crystal  case  method  remark  result
amorphous 1:1:4 indium-gallium-zinc oxide  In atom (bonded to 5 O at 2.06 to 2.29 Å), defect-free, quenched sample 1  LAK on r2SCAN geometries  such values missed their lab check, which had only other elements; a learned potential made the glass  C_Q(¹¹⁵In) -206 MHz
diamond cubic elemental silicon  Ga–C complex (GaSi–CSi), charge -1, C3v symmetry, atom: the defect's C, with 3 Si and 1 Ga as neighbours  r²SCAN  -  largest principal self-force constant with all other atoms frozen 15.7 eV/Å²; on-site force constant along the intermediate principal axis (all other atoms fixed) 15.4 eV/Å²; lowest eigenvalue of the single-atom Hessian (all other atoms frozen) 11.2 eV/Å²
gas-phase reaction Al(CH2CHCH2)(N(CH3)2)2 → Al(CH2CHCH)(N(CH3)2) + HN(CH3)2  -  r2SCAN+rVV10//PBE0-D3(BJ)  not checked against measurements  molar reaction enthalpy at 298 K 169.5 kJ mol⁻¹
perovskite-phase KNbO3  (001) film at -3% biaxial strain, space group P4mm, pseudocubic axes a ≤ b  r2SCAN+rVV10  not checked against measurements  average a-axis polar displacement of niobium atoms 0.000 Å; average polar shift of Nb in the b direction 0.000 Å; average c-axis polar displacement of niobium atoms 0.253 Å
wurtzite GaN with Ca on 25% of the cation sites and Zr on 25% of the cation sites  stress-free, one quasi-random Ga24Ca12Zr12N48 cell  GGA-PBEsol  not checked against measurements  cell length a 3.462 Å; cell length c 5.275 Å
thermally activated (plasma-free) ALD of Al3Ta on Al3Ta(110) with Al termination, half-cycles in the order TaBr5, Al(CH3)3  doses: 10 Pa for 2 s then 100 Pa for 10 s, with 5 s purges  a mean-field microkinetic model on rev-vdW-DF2 (worse than guessing on published processes)  this model missed its lab check; saturation is unsure, as dense layers rebuild the surface; no growth of Al3Ta, with solid C favoured; that may be false, as this functional puts deposition too far uphill; not yet steady; a gap in growth may be false, as a full layer can jam in the model  net Al GPC at 300 °C 0.23 atoms/nm²; net Ta GPC at 300 °C 0.0070 atoms/nm²
amorphous Ta2O5 surface with an OH density of 4.7 nm⁻²  reaction O-H* + HfCl4 → O-HfCl3* + HCl at a full inhibitor layer of trimethoxy(propyl)silane (bound by Si(nPr)(OMe)3 + H* → SiC5H13O2* + CH4O; 1.6 per nm²), 1.27 nm² cell, gas at 10 Pa  transition-state theory on optB88-vdW//r2SCAN+rVV10  not checked against measurements; one patch of a glass that a learned potential made; the slab has a lower form; with estimated vibrations  log₁₀ of the net reaction rate per surface site (s⁻¹) at 150 °C, side reactions ignored 4.1; log₁₀ of the net reaction rate per surface site (s⁻¹) at 250 °C, side reactions ignored 4.1; log₁₀ of the net reaction rate per surface site (s⁻¹) at 350 °C, side reactions ignored 4.1
amorphous 1:2:1 indium-gallium-zinc oxide  O atom (bonded to 3 Ga at 1.85 to 1.90 Å) (the higher in coupling of 2 such), defect-free, quenched sample 4  r²SCAN  such values missed their lab check; a learned potential made the glass  ¹⁷O quadrupolar coupling constant C_Q 6.20 MHz; EFG asymmetry parameter η 0.26
the reaction SiF* + H* → HF* + Si* on Si-terminated Mo3Si(110)  -  rev-vdW-DF2  not checked against measurements  surface reaction energy ΔE, each adsorbate in its own cell 0.96 eV
free pair of neutral krypton and niobium atoms  lowest electronic state found, relative to the separate atoms  scalar-relativistic CCSD(T)  not checked against measurements  pair interaction energy at an interatomic distance of 0.4 Å 4325.0 eV; pair interaction energy at an interatomic distance of 0.45 Å 3160.4 eV; pair interaction energy at an interatomic distance of 0.5 Å 2273.8 eV; pair interaction energy at an interatomic distance of 0.6 Å 1224.3 eV; pair interaction energy at an interatomic distance of 0.7 Å 722.8 eV; pair interaction energy at an interatomic distance of 0.8 Å 456.3 eV
alpha-AlF3 (01-12) slab with one surplus AlF3 formula unit on the surface  reaction Al(C2H5)* + F* + C2H6(g) → Al(C2H5)2* + HF(g) at the added Al atom (originally bonded to 5 F), 1.92 nm² cell  ωB97M-V//r2SCAN+rVV10  not checked against measurements; a state may be metastable  energy change on ligand uptake 2.36 eV
BF* + H* → HF* + B* on Mo(111)  -  harmonic transition-state theory on rev-vdW-DF2  this method missed its lab check on barriers; only an estimate, as no saddle converged  log10 k_fwd (s⁻¹ per site, unit coverages) at 200 °C -5.0; log10 k_fwd (s⁻¹ per site, unit coverages) at 300 °C -1.9; log10 k_fwd (s⁻¹ per site, unit coverages) at 400 °C 0.2; log10 of the reverse reaction rate per site in s⁻¹ at unit coverages and 300 °C 10.3
substitutional molybdenum on an tungsten site in a-Ru46W28N26  mean over sites  r²SCAN  a learned potential made the glass  Bader charge on the Mo atom 1.22 e; volume of the Bader basin of Mo 12.8 Å3; Mo magmom 0.0 μB; NN distance around Mo 2.02 Å
a-Ga2O3  O atom (bonded to 3 Ga; 3.56 Å from the defect) (the higher in coupling of 2 such) at an O vacancy holding two H (charge 0; as two H on metals; the missing O was bonded to 3 Ga; nearest metals Ga at 1.8 Å, Ga at 1.8 Å, Ga at 2.5 Å, Ga at 3.1 Å and Ga at 3.5 Å)  HSE06 on r2SCAN geometries  such values missed their lab check; a learned potential made the glass  ¹⁷O quadrupolar coupling constant C_Q 6.14 MHz
amorphous In-Ga-Zn oxide (In:Ga:Zn = 2:2:1)  O atom (of a hydroxyl; neighbours Ga at 2.02 Å (which has 5 O), Zn at 2.07 Å (4 O), In at 2.48 Å (6 O); H at 0.979 Å; 0.98 Å from the defect) at interstitial H (charge +1; as a hydroxyl; nearest metals Ga at 2.5 Å, Zn at 2.6 Å, In at 2.8 Å, In at 2.8 Å and In at 3.0 Å)  HSE06 ΔSCF on r2SCAN geometries  a learned potential made the glass; without the cell's charged background, about 0.2 eV higher per unit of positive charge  O 1s chemical shift in binding energy, referenced to the average of all O sites in the defect-free film 1.72 eV
free pair of neutral niobium and antimony atoms  lowest electronic state found, relative to the separate atoms  scalar-relativistic ωB97M-V  not checked against measurements  pair interaction energy at an interatomic distance of 2.4 Å -2.090 eV
gas-phase dissociative electron attachment e⁻ + Ta(tBu)Cl4 → Ta(tBu)Cl3 + Cl⁻  -  ωB97M-V//ωB97X-D3(BJ)  not checked against measurements  minimum energy thermochemically required for the reaction at 0 K 0.02 eV
amorphous MoO3 with an OH density of 4.1 nm⁻², as a model of native Mo oxide  reaction Ru(dmbd)(CO)3 → C9H9O3Ru* + H* (by C-H scission; Ru(dmbd)(CO)3 = tricarbonyl(2,3-dimethylbutadiene)ruthenium), 1.46 nm² cell, gas at 10 Pa  transition-state theory on rev-vdW-DF2//r2SCAN+rVV10  this method missed its lab check on sticking probabilities; a by-product's leaving isn't counted; an electron probably moves on adsorption; from a constrained structure, not a true saddle; one patch of a glass that a learned potential made; the product can fall back, so it assumes a further step that takes 1 s; with estimated vibrations  log₁₀ of the net reaction rate per surface site (s⁻¹) at 150 °C, side reactions ignored -10.5; log₁₀ of the net reaction rate per surface site (s⁻¹) at 250 °C, side reactions ignored -11.3; log₁₀ of the net reaction rate per surface site (s⁻¹) at 350 °C, side reactions ignored -11.8; log₁₀ of the net reaction rate per surface site (s⁻¹) at 450 °C, side reactions ignored -12.2
Te-doped 3C-SiC (F-43m) with 3.12% of the C sites substituted (1.5×10²¹ cm⁻³)  periodic array of neutral dopants, at the undoped r2SCAN lattice, no spin-orbit coupling  TASK on r2SCAN geometries  not checked against measurements  conduction band edge shift ΔE_c on doping (lowest split level) -0.918 eV; spectral weight of the lowest CBM-derived level 31 %; change in energy on doping of the second-lowest level arising from the conduction band edge splitting 0.031 eV; spectral weight of the second-lowest level of the split conduction band edge 66 %
the gas-phase ion-pair formation e⁻ + Si(NH2)(NMe2) → Si(NH2)⁺ + NMe2⁻ + e⁻  -  CCSD(T)//ωB97X-D3(BJ)  not checked against measurements  minimum energy thermochemically required for the reaction at 0 K 10.10 eV
*CH3C(CH)NCCH → *CH3C(C)NCCH + *H on the Co/Si-terminated CoSi(100) facet  -  r2SCAN+rVV10//rev-vdW-DF2  not checked against measurements; the slab's lower magnetic state isn't used  surface reaction energy ΔE, each adsorbate in its own cell 0.51 eV
bare Cu(100)  ordered monolayer of the thiol C8H18S (R-SH → RS* + ½ H2, R = octyl), 5.26 molecules per nm², 2 per cell  BEEF-vdW on rev-vdW-DF2 geometries  not checked against measurements; without the metal adatoms that real thiolates bind  energy change per molecule on reaction of the gas with the uncoated surface (negative if energy is released) -1.36 eV
gaseous ReO3(OMe)  name: methoxotrioxorhenium  ωB97X-D3(BJ)  -  Re Hirshfeld charge 0.93 e; net Hirshfeld charge on each monatomic O ligand of the central Re -0.30 e; methoxy group Hirshfeld charge q(OMe) -0.04 e
solid Pb(Me)4  molecular crystal, space group Pa-3, 8 formula units per primitive cell  rev-vdW-DF2  the crystal has an imaginary mode  average Pb-C bond distance 2.263 Å; intermolecular d_min(H···H) 2.33 Å; closest intermolecular C···H contact 2.92 Å; intermolecular d_min(C···C) 3.83 Å